Computed values

Compound; Symmetry; Method; Result
trigonal Np2AsON; P3m1; r2SCAN meta-GGA; D(E_F) with spin-orbit interaction 0.21 per eV per atom
tetragonal Hf2TiNi2; P4/mbm; r2SCAN meta-GGA; "D(E_F) with spin-orbit interaction 0.97 per eV per atom; atomization energy per atom with SOC 5.50 eV atom⁻¹"
tetragonal Mg5Ag4Sn; P4/mmm; r2SCAN meta-GGA; D(E_F) with spin-orbit interaction 0.27 per eV per atom
tetragonal Cr2RuIr9; P4/mmm; r2SCAN meta-GGA; "D(E_F) with spin-orbit interaction 0.76 per eV per atom; atomization energy per atom with SOC 6.06 eV atom⁻¹"
orthorhombic ordered Mg0.5Zn2.5Au; Immm; r2SCAN meta-GGA; D(E_F) with spin-orbit interaction 0.28 per eV per atom
orthorhombic TaNb12Pd3; Pmmm; r2SCAN meta-GGA; D(E_F) with spin-orbit interaction 1.05 per eV per atom
Pd2AuIn; P4/mmm; r2SCAN meta-GGA; D(E_F) with spin-orbit interaction 0.19 per eV per atom
triclinic Na3ThPa2Te6; P-1; r2SCAN+rVV10; D(E_F) with spin-orbit interaction 0.38 per eV per atom
orthorhombic Sr6Ag5Sn; Cmmm; r2SCAN meta-GGA; D(E_F) with spin-orbit interaction 0.60 per eV per atom
hexagonal Hf4InC2Te; P-6m2; r2SCAN meta-GGA; D(E_F) with spin-orbit interaction 0.16 per eV per atom
tetragonal ordered Hf0.2Ti0.8Rh; P4/mmm; r2SCAN meta-GGA; "D(E_F) with spin-orbit interaction 1.08 per eV per atom; atomization energy per atom with SOC 5.89 eV atom⁻¹"
trigonal BiRhSbO6; P-31c; r2SCAN meta-GGA; D(E_F) with spin-orbit interaction 0.53 per eV per atom
orthorhombic LaYGaSn; Amm2; r2SCAN meta-GGA; D(E_F) with spin-orbit interaction 0.42 per eV per atom
Y2AuZn; Pm; r2SCAN meta-GGA; D(E_F) with spin-orbit interaction 0.66 per eV per atom
monoclinic RbScInTe3; P21/m; r2SCAN+rVV10; D(E_F) with spin-orbit interaction 0.25 per eV per atom
HfTiPd2; P4/mmm; r2SCAN meta-GGA; D(E_F) with spin-orbit interaction 0.69 per eV per atom